formula & symmetry & theory & volume [Å³/atom] \\
\hline
Y$_{8}$CuAl$_{2}$ & C2/m, monoclinic & r2SCAN meta-GGA & 27.5 \\
RuBi4Cl2 & I4/m & r²SCAN+rVV10 & 29.7 \\